Dy1 Pd15 Sn4(113) surface (P4/mmm, tetragonal) by r²SCAN → surface energy per unit area 1.42 J/m^2